With r2SCAN+rVV10, we obtain for a single Fe adatom on Ta(110) (unreacted with the surface) (remark: this method missed its lab check) an energy required to remove the adatom from the surface to vacuum as a free atom of 4.36 eV.
Calculations on a single Nb adatom on TiN(111), with a full layer of NH in the places of the next N (unreacted with the surface) with RPBE (remark: the same calculation in r2SCAN+rVV10 missed its lab check; rests on an intact structure that is metastable against reacting with the surface; an idealized termination) yield an energy required to remove the adatom from the surface to vacuum as a free atom of 4.22 eV.
Calculations on a single Co adatom on bare Si0.5Ge0.5(100), with buckled dimers (p(2×2)) (reacted surface configurations included) with HSE06+D3(BJ)//r2SCAN+rVV10 (remark: the same calculation in r2SCAN+rVV10 missed its lab check; an atom lies within the surface; it reacts with the surface, and a lower structure may well be missing) yield an energy required to remove the adatom from the surface to vacuum as a free atom of 2.31 eV.
Calculations on one adsorbed Mg atom on an Ti(0001) substrate (no chemical reaction with the support) with DFT-PBEsol (remark: the same calculation in r2SCAN+rVV10 missed its lab check; the program warned about an electronic state; the slab's magnetism may be an artefact) yield an energy required to remove the adatom from the surface to vacuum as a free atom of 2.14 eV.
Calculations on one Nb adatom on unpassivated Ge(100) with buckled Ge–Ge dimers in a p(2×2) arrangement (no chemical reaction with the support) with r2SCAN+rVV10 (remark: this method missed its lab check; may include a change of the surface itself) yield an energy required to remove the adatom from the surface to vacuum as a free atom of 5.71 eV.
With DFT-PBEsol, we obtain for an adsorbed Sb monomer on the clean (0001) surface of beta-Si₃N₄ (no chemical reaction with the support) (remark: the same calculation in r2SCAN+rVV10 missed its lab check; the surface is metastable, as it has a lower form) an energy required to remove the adatom from the surface to vacuum as a free atom of 3.31 eV.
Calculations on Re/H/Si(100)-(2×1) (single Re adatom, one H per dimer atom) (reacted surface configurations included) with HSE06+D3(BJ)//r2SCAN+rVV10 (remark: the same calculation in r2SCAN+rVV10 missed its lab check; an atom lies within the surface; it reacts with the surface, and a lower structure may well be missing) yield an energy required to remove the adatom from the surface to vacuum as a free atom of 4.59 eV.
With HSE06+D3(BJ)//r2SCAN+rVV10, we obtain for a single Pt adatom on monolayer MoSe₂ (no chemical reaction with the support) (remark: the same calculation in r2SCAN+rVV10 missed its lab check) an energy required to remove the adatom from the surface to vacuum as a free atom of 2.95 eV.
Calculations on one adsorbed In atom on an Ir(111) substrate (no chemical reaction with the support) with r2SCAN+rVV10 (remark: this method missed its lab check) yield an energy required to remove the adatom from the surface to vacuum as a free atom of 3.67 eV.
Calculations on a single Sb adatom on Ru(0001), with a quarter layer of O in hcp hollows (2×2) (no chemical reaction with the support) with r2SCAN+rVV10 (remark: this method missed its lab check; the slab's magnetism may be an artefact) yield an energy required to remove the adatom from the surface to vacuum as a free atom of 4.13 eV.
With DFT-PBEsol, we obtain for an isolated Mg adatom on an α-Al₂O₃(0001) slab hydroxylated to 15.3 bridging OH per nm² (no chemical reaction with the support) (remark: the same calculation in r2SCAN+rVV10 missed its lab check) an energy required to remove the adatom from the surface to vacuum as a free atom of 0.42 eV.
Calculations on an isolated Mn adatom on the bare ZrN(100) surface (no chemical reaction with the support) with RPBE (remark: the same calculation in r2SCAN+rVV10 missed its lab check) yield an energy required to remove the adatom from the surface to vacuum as a free atom of 1.47 eV.
With DFT-PBEsol, we obtain for an isolated In adatom on O-covered Mo(110) (0.5 ML O in threefold hollows, 2×1 structure) (no chemical reaction with the support) (remark: the same calculation in r2SCAN+rVV10 missed its lab check) an energy required to remove the adatom from the surface to vacuum as a free atom of 2.72 eV.
Calculations on a single In adatom on bare rutile TiO2(110) (no chemical reaction with the support) with r2SCAN+rVV10 (remark: this method missed its lab check; depends on the slab's thickness) yield an energy required to remove the adatom from the surface to vacuum as a free atom of 2.72 eV.
Calculations on a single Mn adatom on monolayer WS2 (unreacted with the surface) with rev-vdW-DF2 (remark: the same calculation in r2SCAN+rVV10 missed its lab check) yield an energy required to remove the adatom from the surface to vacuum as a free atom of 0.73 eV.
With r2SCAN+rVV10, we obtain for an isolated Zn adatom on the bare GaN(101̄0) surface (no chemical reaction with the support) (remark: this method missed its lab check) an energy required to remove the adatom from the surface to vacuum as a free atom of 1.20 eV.